Relaxed structures from a DFT study of O3 adsorbed on fluorinated anatase TiO2(001), with 4.7 terminal F per nm²

They can include metastable forms and reference structures, such as a clean host or a free molecule. Learned potentials proposed many of the starting structures, and made any amorphous part.

A slab (F12O69Ti36), relaxed in r2SCAN+rVV10 with the first 57 atoms held:
117
Lattice="11.3252 0 0 0 11.3252 0 0 0 27" pbc="T T F"
F 3.768 4.335 5.008
F 7.544 4.325 5
F 11.319 4.337 5.009
F 3.769 6.906 5.009
F 7.546 6.896 5.016
F 11.319 6.907 5.008
O 3.77 1.609 5.82
O 7.545 1.607 5.821
O 11.318 1.609 5.819
O 3.769 9.633 5.819
O 7.543 9.63 5.817
O 11.322 9.633 5.818
Ti 3.769 3.296 6.407
Ti 7.545 3.295 6.405
Ti 11.319 3.296 6.407
Ti 3.769 7.946 6.407
Ti 7.545 7.944 6.408
Ti 11.32 7.946 6.406
Ti 3.769 11.283 6.59
Ti 7.544 11.28 6.59
Ti 11.319 11.283 6.589
O 1.882 3.5 6.858
O 5.658 3.503 6.857
O 9.432 3.503 6.857
O 1.882 7.74 6.858
O 5.657 7.74 6.858
O 9.433 7.743 6.859
O 1.882 11.284 6.949
O 5.657 11.283 6.949
O 9.432 11.28 6.949
O 3.77 3.715 8.383
O 7.545 3.715 8.383
O 11.32 3.714 8.383
O 3.77 7.529 8.384
O 7.545 7.529 8.384
O 11.32 7.528 8.384
O 3.769 11.283 8.504
O 7.545 11.282 8.504
O 11.319 11.285 8.504
Ti 1.884 3.74 8.813
Ti 5.659 3.74 8.813
Ti 9.433 3.74 8.813
Ti 1.882 7.504 8.814
Ti 5.657 7.505 8.814
Ti 9.433 7.505 8.814
Ti 1.882 11.285 8.899
Ti 5.657 11.286 8.899
Ti 9.432 11.286 8.899
O 1.883 5.622 9.229
O 5.657 5.622 9.229
O 9.433 5.622 9.229
O 1.882 1.847 9.27
O 5.657 1.847 9.27
O 9.431 1.847 9.27
O 1.881 9.396 9.271
O 5.657 9.396 9.271
O 9.433 9.396 9.272
O 1.871 3.739 10.812
O 5.658 3.743 10.802
O 9.436 3.739 10.812
O 1.88 7.508 10.847
O 5.658 7.499 10.848
O 9.434 7.509 10.848
O 1.935 11.286 10.848
O 9.378 11.285 10.849
O 5.661 11.289 10.859
Ti 1.881 1.871 11.195
Ti 5.657 1.867 11.196
Ti 9.427 1.872 11.196
Ti 1.843 5.63 11.283
Ti 5.656 5.616 11.274
Ti 9.461 5.631 11.283
Ti 1.924 9.377 11.266
Ti 5.662 9.365 11.269
Ti 9.397 9.379 11.268
O 11.317 1.793 11.577
O 3.771 1.893 11.59
O 7.539 1.887 11.593
O 3.763 5.588 11.702
O 7.545 5.589 11.703
O 11.315 5.579 11.663
O 3.791 9.427 11.692
O 7.534 9.42 11.707
O 11.323 9.505 11.657
O 1.883 1.809 13.149
O 9.426 1.807 13.149
O 5.654 1.866 13.154
O 5.653 5.389 13.223
O 1.868 5.46 13.24
O 9.436 5.451 13.243
O 1.917 9.5 13.229
O 5.656 9.523 13.262
O 9.412 9.514 13.251
Ti 11.317 1.743 13.477
Ti 3.766 1.862 13.493
Ti 7.544 1.851 13.498
Ti 11.321 9.561 13.563
Ti 3.756 5.206 13.657
Ti 7.55 5.197 13.665
F 11.288 7.643 13.679
Ti 3.787 9.811 13.691
Ti 7.536 9.802 13.706
Ti 11.313 5.276 13.767
O 11.311 0.008 14.097
O 11.316 3.513 14.068
O 3.783 0.177 14.224
O 7.525 0.173 14.239
O 3.739 3.517 14.258
O 7.566 3.507 14.262
F 3.768 6.301 15.027
F 7.516 6.267 15.047
F 3.715 8.893 15.192
F 7.557 8.856 15.176
F 0.016 5.803 15.459
O 0.473 9.267 15.733
O 1.191 8.194 15.95
O 1.501 7.978 17.107

A slab (F12O69Ti36), relaxed in r2SCAN+rVV10 with the first 57 atoms held:
117
Lattice="11.3252 0 0 0 11.3252 0 0 0 27" pbc="T T F"
F 3.768 4.335 5.008
F 7.544 4.325 5
F 11.319 4.337 5.009
F 3.769 6.906 5.009
F 7.546 6.896 5.016
F 11.319 6.907 5.008
O 3.77 1.609 5.82
O 7.545 1.607 5.821
O 11.318 1.609 5.819
O 3.769 9.633 5.819
O 7.543 9.63 5.817
O 11.322 9.633 5.818
Ti 3.769 3.296 6.407
Ti 7.545 3.295 6.405
Ti 11.319 3.296 6.407
Ti 3.769 7.946 6.407
Ti 7.545 7.944 6.408
Ti 11.32 7.946 6.406
Ti 3.769 11.283 6.59
Ti 7.544 11.28 6.59
Ti 11.319 11.283 6.589
O 1.882 3.5 6.858
O 5.658 3.503 6.857
O 9.432 3.503 6.857
O 1.882 7.74 6.858
O 5.657 7.74 6.858
O 9.433 7.743 6.859
O 1.882 11.284 6.949
O 5.657 11.283 6.949
O 9.432 11.28 6.949
O 3.77 3.715 8.383
O 7.545 3.715 8.383
O 11.32 3.714 8.383
O 3.77 7.529 8.384
O 7.545 7.529 8.384
O 11.32 7.528 8.384
O 3.769 11.283 8.504
O 7.545 11.282 8.504
O 11.319 11.285 8.504
Ti 1.884 3.74 8.813
Ti 5.659 3.74 8.813
Ti 9.433 3.74 8.813
Ti 1.882 7.504 8.814
Ti 5.657 7.505 8.814
Ti 9.433 7.505 8.814
Ti 1.882 11.285 8.899
Ti 5.657 11.286 8.899
Ti 9.432 11.286 8.899
O 1.883 5.622 9.229
O 5.657 5.622 9.229
O 9.433 5.622 9.229
O 1.882 1.847 9.27
O 5.657 1.847 9.27
O 9.431 1.847 9.27
O 1.881 9.396 9.271
O 5.657 9.396 9.271
O 9.433 9.396 9.272
O 1.872 3.742 10.807
O 5.658 3.738 10.803
O 9.445 3.742 10.807
O 1.911 7.502 10.839
O 5.658 7.502 10.85
O 9.405 7.502 10.839
O 1.864 11.286 10.863
O 5.658 11.29 10.855
O 9.452 11.287 10.863
Ti 1.861 1.865 11.208
Ti 5.659 1.867 11.199
Ti 9.456 1.865 11.209
Ti 1.891 5.628 11.256
Ti 5.658 5.626 11.258
Ti 9.425 5.628 11.256
Ti 1.884 9.368 11.282
Ti 5.658 9.376 11.282
Ti 9.432 9.368 11.282
O 3.764 1.863 11.595
O 7.552 1.863 11.595
O 11.321 1.878 11.639
O 3.777 5.581 11.681
O 7.54 5.58 11.68
O 11.321 5.633 11.668
O 3.774 9.422 11.708
O 7.542 9.423 11.708
O 11.321 9.362 11.699
O 1.875 1.88 13.162
O 5.659 1.866 13.155
O 9.442 1.88 13.162
O 5.658 5.416 13.216
O 1.893 5.464 13.208
O 9.424 5.465 13.207
O 1.888 9.527 13.246
O 9.427 9.524 13.246
O 5.658 9.596 13.246
Ti 3.767 1.86 13.497
Ti 7.551 1.86 13.496
Ti 11.322 1.876 13.584
Ti 11.32 5.284 13.634
Ti 3.772 5.206 13.664
Ti 7.545 5.206 13.663
Ti 3.769 9.82 13.691
Ti 7.547 9.82 13.691
Ti 11.32 9.751 13.684
O 11.317 0.122 14.15
O 3.748 0.194 14.245
O 7.569 0.194 14.244
O 11.318 3.614 14.205
O 3.759 3.523 14.261
O 7.558 3.523 14.261
F 11.321 6.34 15.028
F 3.78 6.253 15.06
F 7.537 6.253 15.059
F 3.788 8.835 15.131
F 7.527 8.836 15.132
F 11.321 8.87 15.195
O 1.058 1.837 15.891
O 10.252 1.837 15.909
O 11.323 1.825 16.575

A slab (F12O69Ti36), relaxed in r2SCAN+rVV10 with the first 57 atoms held:
117
Lattice="11.3252 0 0 0 11.3252 0 0 0 27" pbc="T T F"
F 3.768 4.335 5.008
F 7.544 4.325 5
F 11.319 4.337 5.009
F 3.769 6.906 5.009
F 7.546 6.896 5.016
F 11.319 6.907 5.008
O 3.77 1.609 5.82
O 7.545 1.607 5.821
O 11.318 1.609 5.819
O 3.769 9.633 5.819
O 7.543 9.63 5.817
O 11.322 9.633 5.818
Ti 3.769 3.296 6.407
Ti 7.545 3.295 6.405
Ti 11.319 3.296 6.407
Ti 3.769 7.946 6.407
Ti 7.545 7.944 6.408
Ti 11.32 7.946 6.406
Ti 3.769 11.283 6.59
Ti 7.544 11.28 6.59
Ti 11.319 11.283 6.589
O 1.882 3.5 6.858
O 5.658 3.503 6.857
O 9.432 3.503 6.857
O 1.882 7.74 6.858
O 5.657 7.74 6.858
O 9.433 7.743 6.859
O 1.882 11.284 6.949
O 5.657 11.283 6.949
O 9.432 11.28 6.949
O 3.77 3.715 8.383
O 7.545 3.715 8.383
O 11.32 3.714 8.383
O 3.77 7.529 8.384
O 7.545 7.529 8.384
O 11.32 7.528 8.384
O 3.769 11.283 8.504
O 7.545 11.282 8.504
O 11.319 11.285 8.504
Ti 1.884 3.74 8.813
Ti 5.659 3.74 8.813
Ti 9.433 3.74 8.813
Ti 1.882 7.504 8.814
Ti 5.657 7.505 8.814
Ti 9.433 7.505 8.814
Ti 1.882 11.285 8.899
Ti 5.657 11.286 8.899
Ti 9.432 11.286 8.899
O 1.883 5.622 9.229
O 5.657 5.622 9.229
O 9.433 5.622 9.229
O 1.882 1.847 9.27
O 5.657 1.847 9.27
O 9.431 1.847 9.27
O 1.881 9.396 9.271
O 5.657 9.396 9.271
O 9.433 9.396 9.272
O 1.871 3.74 10.805
O 5.665 3.74 10.805
O 9.431 3.741 10.805
O 1.894 7.501 10.843
O 5.643 7.501 10.843
O 9.43 7.501 10.843
O 1.871 11.288 10.859
O 5.665 11.288 10.859
O 9.43 11.288 10.86
Ti 1.872 1.866 11.205
Ti 5.664 1.866 11.205
Ti 9.431 1.866 11.2
Ti 1.884 5.627 11.258
Ti 5.653 5.626 11.258
Ti 9.431 5.628 11.259
Ti 1.884 9.371 11.28
Ti 5.653 9.37 11.281
Ti 9.43 9.37 11.282
O 3.768 1.865 11.593
O 7.549 1.867 11.615
O 11.313 1.865 11.616
O 3.768 5.577 11.679
O 7.542 5.606 11.678
O 11.32 5.608 11.677
O 3.768 9.421 11.704
O 7.541 9.392 11.704
O 11.32 9.39 11.703
O 1.877 1.876 13.158
O 5.66 1.879 13.158
O 9.431 1.879 13.162
O 5.651 5.449 13.212
O 9.431 5.437 13.21
O 1.886 5.453 13.212
O 1.887 9.555 13.244
O 5.651 9.555 13.244
O 9.43 9.572 13.241
Ti 3.768 1.866 13.497
Ti 7.555 1.867 13.529
Ti 11.307 1.866 13.531
Ti 3.769 5.213 13.664
Ti 7.539 5.237 13.654
Ti 11.324 5.239 13.654
Ti 3.768 9.822 13.693
Ti 7.538 9.798 13.683
Ti 11.324 9.795 13.681
O 0.023 0.165 14.206
O 3.769 0.196 14.236
O 7.513 0.169 14.208
O 0.024 3.561 14.23
O 7.515 3.559 14.236
O 3.767 3.531 14.258
F 3.77 6.27 15.054
F 7.547 6.283 15.053
F 11.314 6.279 15.057
F 3.768 8.849 15.141
F 7.55 8.842 15.144
F 11.312 8.837 15.141
O 8.389 1.837 16.174
O 10.553 1.841 16.174
O 9.471 1.828 16.817
